Calculated properties

hybrid DFT (HSE06) gives ordered Ba₀.₅Sr₀.₅MgTaN₃ in P2/c, #13 a calculated band gap of 2.85 eV.